DFT results

HSE predicts that B2PSb (P-4m2) (on the lattice of B2PAs) has a calculated smallest direct gap of 1.257 eV.